Simulation summary

* Cs2CaI4 (I4/mmm), substitutional Br impurity at the I site (BrI) (2-fold site), site fraction 1/20: r2SCAN substitution energy E_sub -0.41 eV
* MgHg4Te5 (Cm), substitutional Bi impurity at the Te site (BiTe) (site 5 of 5), site fraction 1/15: vdW-DF (remark: doubtful: it includes the strain energy of another functional's geometry) substitution energy E_sub 1.44 eV
* ilmenite-type ZnSnO3 (R-3), Cr substituting for Sn, 1 in 8: r2SCAN substitution energy E_sub -0.55 eV
* Cu3Nb2O8 (P-1), B substituting for Cu (site 1 of 2), 1 in 6: HSE06 (remark: not the ground state; doubtful: it includes the strain energy of another functional's geometry) substitution energy E_sub -2.40 eV
* Nb2W2S5Se3 (P1), substitutional Cl impurity at the Se site (ClSe) (site 1 of 3), site fraction 1/6: r2SCAN (remark: doubtful: it includes the strain energy of another functional's geometry) substitution energy E_sub 0.50 eV
* CrVO4-type InVO4, substitutional Ir impurity at the In site (Ir(In)), site fraction 1/6: rev-vdW-DF2 (remark: doubtful: it includes the strain energy of another functional's geometry) substitution energy E_sub 2.63 eV
* Hf3TiS2Se6 (P3m1), substitutional As impurity at the Se site (AsSe) (site 4 of 6), site fraction 1/18: HSE06+D3(BJ) substitution energy E_sub 2.37 eV
* C11b Cr2Al (I4/mmm), substitutional Re impurity at the Cr site (ReCr), site fraction 1/18: r2SCAN substitution energy E_sub -0.56 eV
* Y3Pt2Ni (P21/m), Ca substituting for Y (next to 1 Ni and 6 Pt), 1 in 12: r2SCAN+SOC (remark: doubtful: it includes the strain energy of another functional's geometry) substitution energy E_sub 0.82 eV
* LiCd2InTe4 (I-42m), substitutional Sn impurity at the In site (SnIn), site fraction 1/4: r2SCAN (remark: doubtful) substitution energy E_sub 1.23 eV
* Ca2Pd (P31m), Zn substituting for Pd (site 2 of 2), 1 in 9: r2SCAN+rVV10 substitution energy E_sub 1.02 eV
* BeHg3Te4 (I-42m), Au substituting for Hg (site 2 of 2), 1 in 12: HSE06 (remark: doubtful: it includes the strain energy of another functional's geometry) substitution energy E_sub 0.91 eV
* MgWRh6 (P4/mmm), substitutional Mo impurity at the W site (MoW), site fraction 1/4: r2SCAN+SOC (remark: doubtful: it includes the strain energy of another functional's geometry) substitution energy E_sub 0.08 eV
* beta-MoGe2, substitutional Sr impurity at the Mo site (SrMo), site fraction 1/9: MACE-MPA-0 (machine-learned potential) substitution energy E_sub 2.16 eV
* RhAsS (Pca21), substitutional Ru impurity at the Rh site (RuRh), site fraction 1/8: r2SCAN+rVV10 (remark: doubtful: it includes the strain energy of another functional's geometry) substitution energy E_sub 1.22 eV
* TaNb2CN2 (P-6m2), substitutional W impurity at the Nb site (WNb) (next to 3 C and 3 N), site fraction 1/16: r2SCAN substitution energy E_sub 1.48 eV
* stannite Cu2HgSnSe4, substitutional Au impurity at the Cu site (AuCu), site fraction 1/8: PBEsol substitution energy E_sub 0.65 eV
* CaScNi2Al4 (Amm2), substitutional Cd impurity at the Ca site (CdCa), site fraction 1/4: r2SCAN substitution energy E_sub 0.82 eV
* Ba2Ir2SnSi (P4mm), substitutional Bi impurity at the Sn site (BiSn), site fraction 1/4: OFR2 (remark: doubtful: it includes the strain energy of another functional's geometry) substitution energy E_sub 0.35 eV
* Ti2WNi (Fm-3m), Mo substituting for Ti, 1 in 16: HSE06 substitution energy E_sub 0.71 eV
* CrB-type SrGe, substitutional Ca impurity at the Sr site (CaSr), site fraction 1/16: SevenNet-0 (machine-learned potential) substitution energy E_sub -0.03 eV
* Ga6NP3As2 (Pm), substitutional Si impurity at the Ga site (SiGa) (site 5 of 6), site fraction 1/12: PBEsol substitution energy E_sub 0.37 eV
* Ta3B2 (P4/mbm), substitutional Hf impurity at the Ta site (HfTa) (12-fold site), site fraction 1/24: PBEsol substitution energy E_sub 0.74 eV
* TaSnSSe3 (P3m1), substitutional I impurity at the S site (IS), site fraction 1/4: r2SCAN-L (remark: doubtful: it includes the strain energy of another functional's geometry) substitution energy E_sub -0.08 eV
* Nb3Mo (Fm-3m), substitutional vanadium impurity at the Mo site, site fraction 1/8: SevenNet-0 (machine-learned potential) substitution energy E_sub 0.73 eV
* In2Ga5P7 (Cm), substitutional Hf impurity at the In site (HfIn) (site 2 of 2), site fraction 1/4: r2SCAN substitution energy E_sub 0.33 eV
* In2GaAs3 (R3), Al substituting for Ga (site 1 of 2), 1 in 4: HSE06 (remark: doubtful: it includes the strain energy of another functional's geometry) substitution energy E_sub -0.37 eV
* chalcopyrite CuGaSe2 (I-42d), Au substituting for Cu, 1 in 10: r2SCAN substitution energy E_sub 0.85 eV
* Y8Sb3Te4S (R-3m), Si substituting for Sb, 1 in 6: PET-OMat-S (machine-learned potential) substitution energy E_sub 0.15 eV
* MgZn2-type YbOs2, substitutional Y impurity at the Yb site (YYb), site fraction 1/12: PBEsol substitution energy E_sub -0.41 eV
* D022 NbAl3 (I4/mmm), Ge substituting for Al (site 2 of 2), 1 in 27: PBEsol substitution energy E_sub 0.44 eV
* MnCoSn4 (C2/m), substitutional Fe impurity at the Co site (FeCo), site fraction 1/4: PBEsol (remark: doubtful) substitution energy E_sub 0.16 eV